1. β-phase ZrF4(100), ligand transfer F* + HCl → Cl* + HF, which hands Cl to a top Zr atom (originally bonded to 6 F), in-plane supercell area: 1.54 nm2: r2SCAN+rVV10 Cl-Zr separation at the saddle point (bond formed in the reaction) 2.64 angstrom, H-F separation at the saddle point (bond formed in the reaction) 1.29 angstrom, interatomic H-Cl distance in the activated complex (bond cleaved by the reaction) 1.45 angstrom, interatomic F-Zr distance in the activated complex (bond cleaved by the reaction) 2.07 angstrom, ω_imag at the TS, lower bound on its absolute value 378 cm-1
2. F-covered monoclinic ZrO2(-111), 18.0 F atoms/nm², ligand transfer F* + BCl3 → Cl* + BFCl2, which hands Cl to a top Zr atom (originally bonded to 5 F and 3 O; already with 2 Cl in place of as many F), in-plane supercell area: 1.33 nm2: r2SCAN+rVV10 (remark: the starting surface has a lower form; the surface is metastable, as it has a lower form) Cl-Zr separation at the saddle point (bond formed in the reaction) 2.66 angstrom, B-F separation at the saddle point (bond formed in the reaction) 1.48 angstrom, interatomic B-Cl distance in the activated complex (bond cleaved by the reaction) 1.99 angstrom, ω_imag at the TS, lower bound on its absolute value 53 cm-1